Simulation summary

Compound	System	Method	d_min(N_ads-In_surf) [angstrom]	Shortest donor-H-to-acceptor distance in N-H···O hydrogen bonds from the adsorbate [angstrom]	Largest adsorption-induced change in N-H bond length [angstrom]
NH3 on the hydroxylated (111) surface of cubic bixbyite In2O3, 3.4 bridging OH nm⁻²	adsorbed without dissociation, 0.56/nm²	r2SCAN+rVV10	2.29	1.81	0.021